DFT results

| Crystal | Space group | Method | Photon energy hν at the 1 per micron onset of direct absorption [eV] | Theoretical absorption threshold measured from the band-gap energy [eV] | Photon energy hν at the 10 per micron onset of direct absorption [eV] | Direct absorption coefficient at 589 nm [per μm] | Photovoltaic efficiency limit of a 0.5 μm film from direct optical transitions [%] |
|---|---|---|---|---|---|---|---|
| RbPb3Br7 | C2/m | r2SCAN+rVV10 shifted to the HSE06 gap | 3.46 | 0.15 | 3.81 | 0.00 | 1.4 |
| Ag3MoO3F3 | R3 | r2SCAN shifted to the HSE06 gap | 3.71 | 0.39 | 3.93 | 0.00 | 0.5 |
| Y2CrO6 | I-42m | r2SCAN shifted to the HSE06 gap | 3.97 | 0.28 | 4.14 | 0.00 | 0.0 |
| CsRbHgBr4 | P21/m | r2SCAN+rVV10 shifted to the HSE06 gap | 3.43 | 0.03 | 3.91 | 0.00 | 1.5 |
| RbCaScBr6 | P-31c | r2SCAN+rVV10 shifted to the HSE06 gap | 4.92 | 0.00 | 4.96 | 0.00 | 0.0 |
| K4SnBr6 | R-3c | r2SCAN+rVV10 shifted to the HSE06 gap | 4.11 | 0.03 | 4.16 | 0.00 | 0.0 |
| Mg5ZnCl12 | C2/m | r2SCAN+rVV10 shifted to the HSE06 gap | 6.57 | 0.06 | 6.94 | 0.00 | 0.0 |
| TlAgB2Cl8 | R-3 | r2SCAN shifted to the HSE06 gap with spin–orbit coupling | 5.45 | 0.20 | 5.65 | 0.00 | 0.0 |
| CdB5O7F3 | Cmc21 | r2SCAN shifted to the HSE06 gap | 7.09 | 0.51 | 7.49 | 0.00 | 0.0 |
| Tl2HgBe2F8 | R-3m | r2SCAN+rVV10 shifted to the HSE06 gap | 3.94 | 0.07 | 5.06 | 0.00 | 0.1 |
| K(H2)(SH) | Pmc21 | r2SCAN+rVV10 shifted to the HSE06 gap | 5.22 | 0.53 | 5.33 | 0.00 | 0.0 |
| NaAgPb2Br6 | R3 | r2SCAN+rVV10 shifted to the HSE06 gap | 3.93 | 0.16 | 4.04 | 0.00 | 0.1 |